First-principles data

[r2SCAN+U+rVV10] Ba2TiOF6(201) surface [C2/m, No. 12]: specific surface energy = 0.46 J/m^2
[r2SCAN] Y3CuAl3Si2(11-20) surface [P-62m, No. 189]: specific surface energy = 1.32 J/m^2
[r2SCAN] MgZn2Se3(310) surface [Cmc21, No. 36]: specific surface energy = 0.41 J/m^2
[r2SCAN+rVV10] LiBi4Nb3O14 [C2/c], (111) surface (remark: perhaps lowered by a distortion): specific surface energy = 0.99 J/m^2
[r2SCAN+rVV10] Sb2TeSe2 [R-3m], (0001) surface: specific surface energy = 0.16 J/m^2
[r2SCAN] ZrCoSn(20-21) surface [P-62m, No. 189]: specific surface energy = 1.64 J/m^2
[r2SCAN] MgHgSe2(101) surface [I-42d, No. 122]: specific surface energy = 0.44 J/m^2
[r2SCAN] ZrTi2Ni [Cmcm], (100) surface, no spin: specific surface energy = 2.11 J/m^2
[r2SCAN] Na2Sn3O7(001) surface [Pnma, No. 62]: specific surface energy = 0.74 J/m^2
[r2SCAN] Ti4CuO2(131) surface [Cmcm, No. 63]: specific surface energy = 1.86 J/m^2
[r2SCAN] ThPtGa(20-21) surface [P-62m, No. 189]: specific surface energy = 1.41 J/m^2
[r2SCAN] LiInSiO4 olivine(101) surface: specific surface energy = 1.08 J/m^2
[r2SCAN] Cs3IO5 [Cmcm], (110) surface: specific surface energy = 0.28 J/m^2
[r2SCAN] spinel zinc aluminum selenide(111) surface (remark: may be polar): specific surface energy = 0.93 J/m^2
[r2SCAN] Ag2ZnSiS4(110) surface [I-4, No. 82]: specific surface energy = 0.58 J/m^2
[r2SCAN] Ag2GeO3 [P212121], (120) surface: specific surface energy = 0.57 J/m^2
[r2SCAN+rVV10] RbKTe(102) surface [P4/nmm, No. 129]: specific surface energy = 0.30 J/m^2
[r2SCAN] half-Heusler ZrPtSn(331) surface (remark: may be polar): specific surface energy = 1.94 J/m^2
[r2SCAN] Cu2AlS3(100) surface [Cc, No. 9]: specific surface energy = 0.65 J/m^2
[r2SCAN] WMn3B4(011) surface [Pm, No. 6]: specific surface energy = 2.87 J/m^2
[r2SCAN+rVV10] Sr4As2O [I4/mmm], (001) surface: specific surface energy = 0.66 J/m^2
[r2SCAN] Nb6FeAl [Pm-3], (110) surface: specific surface energy = 2.56 J/m^2
[r2SCAN] AsTeSe2(1-10) surface [P1, No. 1]: specific surface energy = 0.04 J/m^2
[r2SCAN] Ca2CdAs2(010) surface [Cmc21, No. 36]: specific surface energy = 0.82 J/m^2